Computed values

At the DFT (r2SCAN) level, a neutral Sr vacancy in SrLaO2(O2) [Cm] (Sr-rich) shows a defect formation energy of 9.09 eV.